DFT results

[DFT (r2SCAN)] La3Pt4Sn4 (No. 71): formation energy = -1.0 eV/atom